Simulation summary

When CsRbCl in R3m, No. 160 (spin-orbit: if heavy) is calculated with phonons alone in r2SCAN, at 300 K, the resistivity due to phonon scattering at 300 K, calculated with the r2SCAN functional and any correction for spin-orbit interaction is 12.94 micro-ohm cm and the electronic mean free path ℓ at T = 300 K from r²SCAN, with any spin–orbit coupling correction included is 46.2 nm.

When KVCl6 in C2/c, No. 15 is calculated with r²SCAN, the calculated band gap is 1.06 eV.

We ran HSE06 on Ga2TiO5 in Cmcm and found that its calculated smallest valence-to-conduction band separation at the same k-point is 4.78 eV, its calculated band gap in the presence of spin-orbit coupling is 4.68 eV, its theoretical density is 5.02 g/cm3 and its energy relative to competing phases is 40 meV per atom.

When Hg2In3 in I4/mmm, No. 139 is calculated with r²SCAN, the E_form is 0.02 eV atom⁻¹.

We ran r²SCAN on Sc2NbC2N in P-3m1, No. 164 and found that its theoretical density is 5.24 g/cm3, its energy relative to competing phases is 14 meV per atom, its cohesive energy (E_coh) is 6.95 eV atom⁻¹ and its DOS at EF is 0.12 per eV per atom.

When SrLaMoTcO6 in P21, No. 4 is calculated with r2SCAN+U, the volume per atom is 12.9 A^3/atom.

We ran r²SCAN on DyMg4Cd3 in R-3m, No. 166 and found that its E_form is -0.12 eV atom⁻¹.

When Ca2Ni3O8 in C2/m, No. 12 is calculated with r2SCAN+U+rVV10, the calculated band gap is 1.14 eV.

We ran r²SCAN on Cd2GeSiP4 in I-4, No. 82 and found that its volume per atom is 21.8 A^3/atom.

We ran HSE06 on PF3 (phosphorus trifluoride) in Pna21, No. 33 and found that its calculated smallest valence-to-conduction band separation at the same k-point is 7.28 eV.

When CaLa2ZnTi2O9 in P21/c, No. 14 is calculated with HSE06, the calculated smallest valence-to-conduction band separation at the same k-point is 4.64 eV, the calculated band gap in the presence of spin-orbit coupling is 4.57 eV, the theoretical density is 5.77 g/cm3 and the energy relative to competing phases is 22 meV per atom.

When RuSb2O6 in P42/mnm is calculated with r²SCAN, the modulus of elasticity in shear is 86 GPa and the Young's modulus E is 225 GPa.